{"compound": "MoTe₂ (molybdenum(IV) telluride)", "system": "free-standing 2D crystal, two monolayers stacked with a 180° twist, tellurium over hollow sites", "method": "rev-vdW-DF2", "electron affinity (EA) [eV]": 4.01}